Simulation summary

[r2SCAN+D3(BJ)] Mg2BiVO6 (space group Cmcm), Cl substituting for O (4-fold site), 1 in 24: substitution energy = 3.49 eV